DFT results

Task: estimate the DFT-r2SCAN result for Pb$_{4}$C$_{3}$Ge in Amm2.
Answer: theoretical density 8.871 g/cm³, mean NN distance 2.367 angstrom, unit cell dimension a 3.873 angstrom, cell length b 7.984 angstrom, lattice parameter c 11.35 angstrom and mean distance between the Pb site and its first-shell neighbors 2.372 angstrom

Q: What does DFT-PBE give for Lu$_{2}$GaAlO$_{6}$ (lutetium gallium aluminum oxide) in R3?
A: The theoretical density is 8.152 g/cm³, the mean NN distance is 1.984 angstrom, the unit cell dimension a is 5.328 angstrom and the lattice parameter c is 13.49 angstrom.

Q: What does rev-vdW-DF2 give for ZrSiC2 in P-6m2?
A: The theoretical density is 3.845 g/cm³, the mean NN distance is 2.003 angstrom, the unit cell dimension a is 3.469 angstrom, the lattice parameter c is 5.939 angstrom and the avg. NN distance at the Zr site (3 neighbors) is 2.003 angstrom.

Task: estimate the DFT-PBE result for Fe$_{3}$Ni$_{2}$Co$_{3}$Ga$_{2}$ intermetallic in P4mm.
Answer: theoretical density 8.457 g/cm³, mean NN distance 2.467 angstrom, unit cell dimension a 2.906 angstrom, lattice parameter c 13.97 angstrom and avg. NN distance at the Ni site (14 neighbors) 2.656 angstrom

Q: What does DFT-PBE give for fcc Fe in Fm-3m (remark: not the ground state)?
A: The theoretical density is 8.793 g/cm³, the mean NN distance is 2.462 angstrom, the unit cell dimension a is 3.481 angstrom and the avg. NN distance at the Fe site (12 neighbors) is 2.462 angstrom.
In the lab, it shows a density of 7.65 g/cm³ (γ, fcc, high-temperature phase) and a = 3.63 Å (γ, fcc).

Task: estimate the PBE+D3(BJ) result for Pd$_{3}$TeSe$_{5}$ in P3m1.
Answer: theoretical density 7.759 g/cm³, mean NN distance 2.555 angstrom, unit cell dimension a 3.821 angstrom, lattice parameter c 14.24 angstrom and avg. NN distance at the Pd site (6 neighbors) 2.560 angstrom

Q: What does DFT-PBE give for rock-salt ZrN in Fm-3m (-1.5% biaxial strain in the (001) plane)?
A: The theoretical density is 7.372 g/cm³, the mean NN distance is 2.264 angstrom, the shortest Zr–X distance (X in the first shell) is 2.264 angstrom, the maximum first-shell bond length around zirconium is 2.313 angstrom and the strain along the (001) plane normal is 0.642 %.
Experiment gives unstrained ZrN (Fm-3m) a density of 7.32 g/cm³ (theoretical density).

Q: What does DFT-PBE give for PbZnH4 in P4/mmm?
A: The theoretical density is 6.855 g/cm³, the mean NN distance is 2.135 angstrom, the unit cell dimension a is 3.542 angstrom, the lattice parameter c is 5.342 angstrom and the avg. NN distance at the Zn site (8 neighbors) is 2.090 angstrom.

Task: estimate the DFT-PBE result for Cu$_{2}$SnMoSe$_{6}$ (copper tin molybdenum selenide) in R3.
Answer: theoretical density 5.902 g/cm³, mean NN distance 2.426 angstrom, unit cell dimension a 6.617 angstrom, lattice parameter c 18.16 angstrom and mean distance between the Se site and its first-shell neighbors 2.428 angstrom

Q: What does DFT-r2SCAN give for GeV4C4Sn in P3m1?
A: The theoretical density is 5.453 g/cm³, the mean NN distance is 2.030 angstrom, the unit cell dimension a is 3.354 angstrom, the lattice parameter c is 13.85 angstrom and the mean distance between the V site and its first-shell neighbors is 1.959 angstrom.

Q: What does DFT-PBEsol give for Cr3GaP in P-421m?
A: The theoretical density is 6.424 g/cm³, the mean NN distance is 2.288 angstrom, the unit cell dimension a is 5.300 angstrom, the lattice parameter c is 4.723 angstrom and the avg. NN distance at the Ga site (14 neighbors) is 2.811 angstrom.

Q: What does DFT-r2SCAN give for TaMo2GeSi5 in Cm?
A: The theoretical density is 7.705 g/cm³, the mean NN distance is 2.619 angstrom, the unit cell dimension a is 12.18 angstrom, the cell length b is 4.591 angstrom, the lattice parameter c is 4.602 angstrom and the lattice parameter β (conventional cell) is 101.1 °.

Q: What does DFT-PBEsol give for ordered Mg$_{0.75}$Cd$_{0.25}$O in Pm$\bar{3}$m ((001) plane strained biaxially by +1%)?
A: The theoretical density is 4.816 g/cm³, the mean NN distance is 2.181 angstrom, the shortest Cd–X distance (X in the first shell) is 2.181 angstrom, the maximum first-shell bond length around cadmium is 2.220 angstrom and the strain along the (001) plane normal is -0.774 %.

Q: What does DFT-PBEsol give for ordered MnS$_{0.8}$Se$_{0.2}$ in R3m?
A: The theoretical density is 3.745 g/cm³, the mean NN distance is 2.387 angstrom, the unit cell dimension a is 3.920 angstrom, the lattice parameter c is 48.17 angstrom and the avg. NN distance at the Mn site (4 neighbors) is 2.405 angstrom.

Task: estimate the DFT-PBE result for Sr2YSbO6 in I4/m.
Answer: theoretical density 5.532 g/cm³, mean NN distance 2.157 angstrom, unit cell dimension a 5.855 angstrom, lattice parameter c 8.438 angstrom and avg. NN distance at the Y site (6 neighbors) 2.228 angstrom

Task: estimate the DFT-PBE result for InBAsSb in R3m.
Answer: theoretical density 5.621 g/cm³, mean NN distance 2.296 angstrom, unit cell dimension a 4.027 angstrom, lattice parameter c 20.34 angstrom and avg. NN distance at the B site (4 neighbors) 2.345 angstrom